Calculated properties

Task: estimate the r2SCAN result for In2Al4As3P3 (P3m1).
Answer: hole mass (harmonic mean over directions) 0.296 m_e, shear modulus (Hill average) 41.41 GPa, Young's modulus (Hill average) 105.0 GPa, elastic constant C11 138.2 GPa and elastic constant C12 47.64 GPa

Task: estimate the r2SCAN result for tetragonal AuGeMgZn2 (I4mm).
Answer: density of states within about 0.2 eV of the Fermi level 0.298 states/eV per atom

Task: estimate the PBEsol+D3(BJ) result for Cd4Hg2SeSTe4 (C222) (+1% biaxial strain in the (001) plane).
Answer: calculated band gap 0.00 eV

Q: What does r2SCAN give for tetragonal AlPd7 (I4/mmm) (ε_biax = +1.6% in the (001) plane, all other strains zero)?
A: The density of states within about 0.2 eV of the Fermi level is 1.094 states/eV per atom and the mean in-plane stress, positive in tension is 5.592 GPa.

Q: What does r2SCAN give for hexagonal AlAuB4 (P6/mmm) (under 3 GPa)?
A: The volume is 9.4 Å³ per atom.

Task: estimate the LDA result for orthorhombic Co3IrNi2Ru2 (Pmmm) ((001) in-plane biaxial strain of +1.5%).
Answer: density of states within about 0.2 eV of the Fermi level 1.383 states/eV per atom, spin polarisation near the Fermi level -11.93 % and largest spin moment on one atom 1.405 μB

Q: What does TASK give for tetragonal Al4Cr3Fe (P4/mmm) (remark: not the ground state)?
A: The density of states within about 0.2 eV of the Fermi level is 0.381 states/eV per atom, the spin polarisation near the Fermi level is 15.02 % and the largest spin moment on one atom is 3.346 μB.

Task: estimate the r2SCAN+D3(BJ) result for monoclinic Mo2ReS4Se2 (Cm) ((001) in-plane biaxial strain of -1.5%).
Answer: longest distance from Se to its first shell of neighbours 2.538 Å and strain normal to the (001) plane 0.618 %

Q: What does r2SCAN give for trigonal Co5Ni4Rh (P3m1) ((0001) in-plane biaxial strain of -2.25%)?
A: The net moment is 1.21 μB per atom.

Q: What does PBEsol give for monoclinic AlCdCu4 (C2/m)?
A: The lowest optical phonon at the zone centre (negative if imaginary) is 54.13 cm⁻¹.

Task: estimate the LDA result for AlB2-type hafnium diboride.
Answer: density of states within about 0.2 eV of the Fermi level 0.104 states/eV per atom

Q: What does PBEsol give for hexagonal Al2MnSi (P6_3/mmc)?
A: The energy of formation is -0.34 eV per atom.

Q: What does PBEsol give for BeMg6Te7 (R3) (remark: without LO-TO splitting)?
A: The top optical phonon is 417 cm⁻¹.

Task: estimate the GW (G0W0 from HSE06) result for Na2ZnSnCl6 (R3) (on the lattice of Na2CdSnCl6).
Answer: calculated smallest direct gap 5.367 eV

Q: What does r2SCAN give for rhombohedral Br2Cl2CsLu (R3m) (under 0.5 GPa)?
A: The hole mass (harmonic mean over directions) is 2.224 m_e.

Q: What does HSE12+SOC give for monoclinic C3H3IN2O3 (P2_1/m)?
A: The calculated smallest direct gap is 4.152 eV.

Task: estimate the HSE06 result for rhombohedral InSSc2 (R-3m).
Answer: elastic Debye temperature 387.3 K

Q: What does r2SCAN give for NiPd8In5 (Amm2) (on the lattice of NiAg8In5)?
A: The density of states within about 0.4 eV of the Fermi level is 0.557 states/eV per atom.

Task: estimate the HSE06+D3(BJ) result for triclinic C10H8Br2Cl2As2Pt (P-1) (remark: doubtful: the k-points may have missed a band edge, or a crossing of bands).
Answer: mean electron mass 1.08 electron masses

Task: estimate the r2SCAN result for orthorhombic Al4GaNP4 (Imm2) (-2% uniaxial deformation along [001]).
Answer: volume 18.1 Å³ per atom

Task: estimate the PBEsol result for Cu2CrGeSe4 (I-42m).
Answer: volume 21.6 Å³ per atom

Q: What does r2SCAN give for rhombohedral F6OsSr (R-3)?
A: The energy of formation is -2.78 eV per atom.

Task: estimate the r2SCAN result for hexagonal Mg4Nb2S9 (P6_3/m).
Answer: calculated band gap 1.86 eV

Task: estimate the r2SCAN result for Mn4GaAl (Cmmm).
Answer: density of states within about 0.2 eV of the Fermi level 1.000 states/eV per atom

Task: estimate the HSE06 result for monoclinic Al2Ge2O7 (C2/m) (under 9 GPa).
Answer: mean electron mass 0.37 electron masses

Task: estimate the r2SCAN result for tetragonal CoCuTi (I4mm) (under 7.5 GPa).
Answer: volume 12.2 Å³ per atom

Q: What does PBEsol give for tetragonal GaLiO4Zn2 (I-42m) (remark: without LO-TO splitting)?
A: The top optical phonon is 628 cm⁻¹.

Task: estimate the SCAN result for Y6As2SbBi3 (C2/m) (-4.5% uniaxial strain along [100]).
Answer: density of states within about 0.4 eV of the Fermi level 0.145 states/eV per atom

Task: estimate the r2SCAN result for orthorhombic Mo2S8TaZr (Pmm2) (ε_biax = +2% in the (010) plane, all other strains zero).
Answer: density of states within about 0.4 eV of the Fermi level 0.492 states/eV per atom

Task: estimate the HISS result for orthorhombic Cu3Pt3Rh2 (C222).
Answer: density of states within about 0.2 eV of the Fermi level 0.600 states/eV per atom

Q: What does SOGGA give for monoclinic CdPb2S2Se (C2/m)?
A: The hole mass (harmonic mean over directions) is 0.216 m_e.

Q: What does rSCAN give for tetragonal AgAlHg2Se4 (I-42m)?
A: The calculated band gap is 0.47 eV.